Computed values

crystal, system, theory, remark, "energy of molecular adsorption, with negative values meaning bound [eV]"
"bare cubic TaN(100), distorted", "(cyclopentadienyl)trimethoxohafnium adsorbed, lateral cell area: 1.54 nm²", optB88-vdW//r²SCAN+rVV10, not checked against measurements; a structure isn't fully relaxed; its electronic state is in doubt; the ideal slab's distortion is peculiar to this cell, -4.18
wurtzite-type CoO(0001) surface with a bridging OH coverage of 5.7 nm⁻² (model of the native oxide of Co), "MoO2Cl2 adsorbed on a full inhibitor layer of aniline (bound by aniline + OH* → C6H6N* + H2O; 3.6 per nm²), lateral cell area: 1.40 nm²", rev-vdW-DF2//r²SCAN+rVV10, not checked against measurements; includes a rearrangement of the surface; this method nearly closes the oxide's gap, -1.87